Computed values

Task: estimate the r2SCAN meta-GGA result for Y2NiPt3Ga2 intermetallic in #156.
Answer: interband ε2 at 3 eV 8.7 and interband ε2 at 5 eV 8.3